DFT results

Q: What does r2SCAN+rVV10 give for wurtzite ZnO doped with Ge (2.08% of cation sites), charge-compensated by cation vacancies (2.08% of cation sites) (stress-free, one quasi-random Zn46GeO48 cell, single domain) (remark: not checked against measurements)?
A: The elastic constant C11 is 196 GPa, the elastic constant C12 is 122 GPa, the elastic constant C13 is 108 GPa, the elastic constant C33 is 207 GPa and the elastic constant C44 is 35 GPa.

Q: What does HISS give for N on O's site next to a vacancy of O in alpha-Al2O3 [R-3c] (net spin 0 μB at charge +3 and 1 μB at charge +2, in a metastable form at charge +2) (remark: it has rearranged away from the named sites; a lower electronic state was found; one vibration describes it poorly; such values missed their lab check)?
A: The Huang Rhys factor (charge +3, from the geometry of charge +2) is 64, the effective phonon energy (charge +3, along the +3/+2 configuration coordinate) is 47 meV, the Huang Rhys factor (charge +2, from the geometry of charge +3) is 85 and the effective phonon energy (charge +2, along the +3/+2 configuration coordinate) is 56 meV.